Computed values

Task: estimate the r2SCAN meta-GGA result for substitutional Lu on the Mg site (Lu_Mg) (4-fold site) in magnesium orthosilicate [Cmc21, No. 36] (1 of 12 replaced).
Answer: substitution energy 2.0 eV

Task: estimate the DFT-LDA result for substitutional In on the Pb site (In_Pb) (site 2 of 2) in Pb3SnS4 [Cmmm, No. 65] (1 of 12 replaced).
Answer: substitution energy 0.3 eV

Q: What does r2SCAN meta-GGA give for Al substituting for Co in Ta2Co [I4/mcm] (1 in 8)?
A: The substitution energy is 0.4 eV.

Q: What does PET-OMat-S (machine-learned potential) give for substitutional Pt on the Pd site (Pt_Pd) in Nb2MnPd [P4/mmm, No. 123] (1 of 8 replaced)?
A: The substitution energy is -0.6 eV.

Task: estimate the SCAN result for substitutional O on the N site (O_N) in pyrite-type GeN2 [Pa-3, No. 205] (1 of 16 replaced) (remark: doubtful: it includes the strain energy of another functional's geometry).
Answer: substitution energy -1.0 eV

Q: What does DFT (PBEsol) give for C substituting for N (site 1 of 3) in Ta3V2N5 [P-6m2] (1 in 20)?
A: The substitution energy is 2.0 eV.

Task: estimate the HSE06 hybrid DFT result for substitutional Zr on the Ti site (Zr_Ti) in HfTiInN [P-3m1, No. 164] (1 of 8 replaced).
Answer: substitution energy 0.1 eV

Q: What does r2SCAN+SOC give for S substituting for Se in Sr3Sc2Cu2O5Se2 [I4/mmm] (1 in 4) (remark: doubtful: it includes the strain energy of another functional's geometry)?
A: The substitution energy is -0.2 eV.

Q: What does HSE06+D3(BJ) give for S substituting for O in AgNCO [P21/m] (1 in 8) (remark: doubtful: it includes the strain energy of another functional's geometry)?
A: The substitution energy is 0.7 eV.

Task: estimate the DFT (PBEsol) result for substitutional Se on the O site (Se_O) (site 2 of 2) in 6H-barium ruthenate [P63/mmc, No. 194] (1 of 18 replaced).
Answer: substitution energy 4.1 eV

Q: What does r2SCAN meta-GGA give for substitutional Ge on the O site (Ge_O) (2-fold site) in benitoite-type BaSi4O9 (1 of 18 replaced) (remark: doubtful: two programs disagree under PBEsol)?
A: The substitution energy is 9.4 eV.

Q: What does SOGGA give for Ga substituting for Zn (12-fold site) in Mg7YZn5 [C2] (1 in 10) (remark: doubtful)?
A: The substitution energy is -0.2 eV.

Task: estimate the HSE06 hybrid DFT result for substitutional Nb on the Ti site (Nb_Ti) in Sr3Ti2RuO9 [Cmmm, No. 65] (1 of 4 replaced) (remark: doubtful: it includes the strain energy of another functional's geometry).
Answer: substitution energy 0.3 eV

Q: What does r2SCAN+D3(BJ)-ATM give for substitutional Mo on the Zn site (Mo_Zn) in kesterite copper zinc germanium sulfide [I-4, No. 82] (1 of 4 replaced)?
A: The substitution energy is 2.4 eV.

Task: estimate the HSE06 hybrid DFT result for substitutional Be on the Zn site (Be_Zn) in zinc silicate-II (1 of 8 replaced).
Answer: substitution energy -1.9 eV

Task: estimate the DFT (PBEsol) result for In substituting for Cu in La2CuO4 [Cmce] (1 in 4).
Answer: substitution energy -0.6 eV

Q: What does DFT (PBEsol) give for substitutional Y on the Hf site (Y_Hf) (6-fold site) in Hf3Co4Ge2Si2 [C2/m, No. 12] (1 of 9 replaced)?
A: The substitution energy is -0.2 eV.

Task: estimate the PET-MAD-S 1.6 (machine-learned potential) result for substitutional Ge on the Si site (Ge_Si) in IrPtSi [F-43m, No. 216] (1 of 8 replaced).
Answer: substitution energy 1.3 eV

Task: estimate the DFT (PBEsol) result for substitutional Pb on the Sn site (Pb_Sn) in calcium orthostannate [Pbam, No. 55] (1 of 4 replaced).
Answer: substitution energy 2.5 eV

Q: What does DFT (PBEsol) give for Cd substituting for Ta in TaCr2 [Fd-3m] (1 in 8)?
A: The substitution energy is 1.7 eV.

Q: What does HSE06 hybrid DFT give for substitutional Re on the Sb site (Re_Sb) in SnSb2Te4 [R-3m, No. 166] (1 of 8 replaced) (remark: doubtful: it includes the strain energy of another functional's geometry)?
A: The substitution energy is 1.9 eV.

Q: What does DFT (PBEsol) give for substitutional Ti on the Y site (Ti_Y) in KYIn2Cl6 [R3, No. 146] (1 of 4 replaced)?
A: The substitution energy is 3.1 eV.

Q: What does DFT-LDA give for substitutional Rh on the Pb site (Rh_Pb) in pyrite-type lead dioxide (1 of 8 replaced) (remark: doubtful: it includes the strain energy of another functional's geometry)?
A: The substitution energy is 1.0 eV.

Q: What does PET-MAD-S 1.6 (machine-learned potential) give for substitutional In on the Pb site (In_Pb) (site 2 of 7) in Pb7SnSe3Te5 [P1, No. 1] (1 of 14 replaced)?
A: The substitution energy is 0.3 eV.